Computed values

With TASK on r2SCAN geometries, we obtain for F-43m 3C-SiC with N impurities filling 6.25% of the C sites (N_N = 3.0×10²¹ cm⁻³) (neutral dopants on a regular lattice, r2SCAN cell of the dopant-free crystal, SOC off) (remark: the same calculation in HSE06 missed its lab check) an optical effective mass of the electrons of 0.381 m_e and a unscreened plasma energy of 3.31 eV. Calculations on the etch step (*O)2SiF2 + NH3(g) → (*O)SiF2(NH2) + *OH (NH3 breaking the Si-O back bond; once the site has reacted with 1 HF) on amorphous SiO2 with 4.1 OH per nm² (at the Si that starts bonded to F at 1.57, F at 1.58, O at 1.59 and O at 1.61 Å, whose 1.59 Å bond breaks, 1.45 nm² cell) with HSE06-D3(BJ)//r2SCAN+rVV10 (remark: not checked against measurements; one patch of a glass that a learned potential made; one site of one small amorphous model; the surface is metastable, as it has a lower form) yield an adsorption energy before reaction (negative if bound) of -0.80 eV.